compound & space group & system & method & volume [Å³/atom] \\
\hline
SrMg3SnN4 & Cm & +1.5% biaxial strain in the (001) plane & SevenNet-0 (machine-learned potential) & 15 \\
W-Mo-Al compound W$_2$MoAl & P4$_2$/mmc, tetragonal & - & TM & 15 \\
KLuO$_2$ (potassium lutetium oxide) & R$\bar{3}$m, rhombohedral & - & SCAN & 15 \\
Cs$_2$NaIrO$_6$ (cesium sodium iridium oxide) & Fm$\bar{3}$m, cubic & - & GGA-PBEsol & 16 \\